Calculated properties

We ran PBE on NaCu4S2O2 (P3m1) and found that its volume is 14 Å³ per atom.

We ran HSE06@PBE on a (11-20) slab of AlGaN2 (P3m1) (7.9 Å film) and found that its calculated smallest direct gap is 3.267 eV.